Calculated properties

- Ga3Mo on amorphous Al2O3: DFT (r2SCAN) (remark: a learned potential made the glass; this method failed a lab check: effective work function on HfO₂) effective work function 3.976 eV
- CuBSe2(103) deposited on CuAlS2(103): r²SCAN+rVV10 work of separation per unit interface area 1.80 J/m^2, shortest interfacial contact distance 1.94 angstrom, interfacial dipole -0.52 eV
- Pt(111) on BaO-terminated cubic perovskite-structured BaZrO3(001): r²SCAN+rVV10 with HSE06 band edges Schottky barrier Φ_n 2.81 eV
- Rh(111) on ThO2(111) (fluorite structure): r²SCAN+rVV10 (remark: this method failed a lab check: a work of adhesion's change between two substrates) interface separation energy 1.40 J/m^2, W_ad (capped at 2γ_metal) 1.40 J/m^2, contact angle θ 118 °
- CuAl2(110) deposited on SrSnO3(010): r²SCAN+rVV10 (remark: this method failed a lab check: work of separation) work of separation per unit area 2.70 J/m^2
- RuP2(010) covered by SmSI(0001): r²SCAN+rVV10 with HSE06 band edges (remark: 4f levels left out) valence-band offset (SmSI minus RuP2) -0.49 eV, conduction-band offset (SmSI minus RuP2) 1.64 eV
- GaP(110) covered by cubic ZnS(110): r²SCAN+rVV10 with HSE06 band edges (remark: this method missed its lab check) conduction-band offset (ZnS minus GaP) 0.10 eV
- P-4m2 AlGaAs2(100) [zincblende (110)] on F-43m InP(110): r²SCAN+rVV10 with HSE06 band edges (remark: not checked against measurements) valence-band offset (AlGaAs2 minus InP) 0.14 eV, conduction-band offset (AlGaAs2 minus InP) 0.51 eV
- RuO2 on Ge(001): DFT (r2SCAN) interfacial energy per unit area (γ_int) -1.10 J/m^2
- Au(111) on C40-structured NbSi2(0001): r²SCAN+rVV10 interface separation energy 2.62 J/m^2, W_ad (capped at 2γ_metal) 2.45 J/m^2, contact angle θ 0 °, interfacial spacing d 2.14 angstrom
- crystalline MoTaN2/a-HfSiO4 gate stack, interfacial oxygen 4.5 nm⁻²: r²SCAN with HSE06 band edges (remark: a learned potential made the glass; doubtful) Schottky barrier Φ_p 3.732 eV
- Ni3S2(21-31) deposited on Si2N2O(110): r²SCAN+rVV10 with HSE06 band edges (remark: this method failed a lab check: a barrier's change between two metals on one substrate) Schottky barrier Φ_n 4.54 eV, Schottky barrier Φ_p 2.11 eV
- Nb3Sn(100) deposited on La3TaO7(100): r²SCAN+rVV10 (remark: this method failed a lab check: work of separation) work of separation per unit area 1.92 J/m^2
- C2/m TaSb2(10-1) on Cmce Ba5Sb4(001): r²SCAN+rVV10 (remark: this method failed a lab check: work of separation) work of separation per unit area 0.73 J/m^2
- P4/nmm NdSF(001) on R-3m Sr3V2O8(0001): r²SCAN+rVV10 work of separation per unit area 0.56 J/m^2, shortest interfacial contact distance 2.19 angstrom, interfacial dipole 2.36 eV
- Cmcm TiSi2(021) on Cmcm Pd3S(001): r²SCAN+rVV10 work of separation per unit area 3.07 J/m^2, shortest interfacial contact distance 2.26 angstrom, CPD 0.14 eV